Calculated properties

| Formula | Space group | System | Functional | Theoretical energy gap [eV] | lab value |
|---|---|---|---|---|---|
| Mg3BeTe4 | I-42m, no. 121 | - | GW (G₀W₀@r2SCAN) | 3.62 | - |
| orthorhombic palladium monosilicide | - | -1.2% uniaxial strain along [001] | MS0 | 0.00 | unstrained PdSi (B31, Pnma): band gap = 0 eV (a metal, no gap) |
| Ti4CO | P2/m, no. 10 | on the lattice of Zr4CO | HSE06 | 0.00 | - |
| MgHg4S3Te2 | R3m | - | mTASK | 0.00 | - |
| PtSn2S4Se2 | C2/m, no. 12 | +1% biaxial strain in the (100) plane | GW (G₀W₀@HSE06) | 1.48 | - |
| Nb3SeTe8 | C2/m, no. 12 | +2.25% shear strain between [100] and [010] | HSE06+D3(BJ) | 0.00 | - |
| Hg3SSeTe | P3m1, no. 156 | on the lattice of Cd3SSeTe | mTASK | 0.00 | - |
| NbHfSc2O | P4/mmm, no. 123 | - | PBEsol+DMFT | 0.00 | - |
| Sr3As2O8 | R-3m | - | HSE06 | 6.15 | - |
| CsC | P-62m | - | DD-PBE0 | 5.56 | - |
| Co8LuYb3 | P-4m2, no. 115 | - | HSE06 | 0.00 | - |
| Al4Ni5Ti | P4/mmm, no. 123 | - | HISS+SOC | 0.00 | - |